[r2SCAN+rVV10] amorphous Si3N4 with 4.3 NH2 and 4.3 NH per 100 Å² of surface, reaction N-H* + Mo(cht)(CO)3 → N-Mo(CO)3(cht·H)* (Mo(cht)(CO)3 = tricarbonyl(cycloheptatriene)molybdenum), A = 1.16 nm² per cell (remark: its edge-sharing tetrahedra may be unusually reactive; one patch of a glass that a learned potential made; the slab has a lower form): d(H–C) of the new bond in the product = 1.12 angstrom, d(Mo–N) of the new bond in the product = 2.12 angstrom